Nb2Mo2CO3 (P3m1), on the lattice of Nb2Mo2CN3
functional: vdW-DF
computed band gap: 0.00 eV

rhombohedral Ga5InP2As4 (R3)
functional: PBEsol
computed band gap: 0.43 eV

monoclinic In5AlP6 (Pm)
functional: PBE
computed band gap: 0.77 eV

monoclinic Cs2ClBr (C2/m), (001)-plane biaxial strain: +1.6%, cell clamped out of plane
functional: PBE
computed band gap: 4.35 eV

TiGeO4 (Cmmm), +1% biaxial strain in the (010) plane
functional: GW (G0W0 from PBE)
computed band gap: 2.78 eV

rhombohedral Li2TaSbO6 (R3), 3 GPa
functional: WC
computed band gap: 3.04 eV

m-hafnium(IV) oxide, -1.5% (100) biaxial strain
functional: LDA (VWN)
computed band gap: 3.80 eV
measured: unstrained HfO2 (monoclinic, P21/c): band gap 5.8 eV

trigonal SnSi3O8 (P3)
functional: LDA
computed band gap: 3.30 eV